crystal & case & method & remark & net Ir deposition per ALD cycle at 100 °C [atoms/nm²] & net Ir deposition per ALD cycle at 200 °C [atoms/nm²] & net Ir deposition per ALD cycle at 300 °C [atoms/nm²] & net Ir deposition per ALD cycle at 400 °C [atoms/nm²] \\
\hline
thermal ALD Ir on Ir(211) (metal precursor Ir(MeCp)(COD), reactant gas CH$_{3}$OH) & doses: 10 Pa for 2 s then 100 Pa for 10 s, with 5 s purges, cod: 1,5-cyclooctadiene & a mean-field microkinetic model on r2SCAN+rVV10//rev-vdW-DF2 (worse than guessing on published processes) & this model missed its lab check; every site acts as a step edge in the model; the precursor already loosens a ligand as it lands; the model has no sink for the precursor's carbon, so any that stays limits growth; no growth of Ir, with solid C favoured; that may be false, as this functional puts deposition too far uphill & 0.00 & 0.00 & 0.00 & 0.00 \\